DFT results

Formula & Space group & System & Functional & ρph(300 K) in the ab plane [μΩ·cm] & ρc (phonon-limited, 300 K) [μΩ·cm] & EPC constant λ & Electronic MFP λe (T = 300 K) [nm] \\
\hline
HfMoN & P3m1 & on the lattice of HfMoC & r2SCAN & 31.71 & 25.04 & 0.545 & 4.848 \\